Computed values

OH-terminated amorphous SiO$_2$ (4.1 OH nm⁻²), gain peak (mostly the antisymmetric C-H stretch of CH3 bonded to C) in the infrared difference spectrum (after less before, reacting groups only, field normal to the surface, 20 cm-1 line width) of the step O-H* + SiMe3(OEt) → O-SiMe2(OEt)* + CH4, 1.5 nm² surface cell by r2SCAN+rVV10 (remark: not checked against measurements; one small patch, and a learned potential made the glass; the product may have lower forms) → infrared intensity gained (per cell, as that of one line of the same height) 16 km/mol